Calculated properties

* single B atom inserted into amorphous Ti₆₀Ni₄₀, in one cell, at the highest saddle of the easiest endless path, with nearby atoms Ni 1.90, Ni 1.92, Ti 2.19, Ti 2.31, Ti 2.40, Ti 2.41 Å away: r2SCAN (remark: a learned potential made the glass) B Bader charge -0.89 e, approximate partial molar volume of boron (per atom) 6.4 Å³, change in the cell's magnetic moment on adding B -0.54 Bohr magnetons, maximum host-atom displacement d_max (found for nickel) 0.71 angstrom
* TiSi2 [Cmcm], B migration by the interstitial mechanism, on the way B takes a site of Si and pushes that atom out, at the highest saddle for diffusion in three dimensions, B next to 3 Si and 1 Ti, host Si displaced off the lattice sites: r2SCAN Bader charge on B -1.62 e, V_Bader(B) 12.8 Å³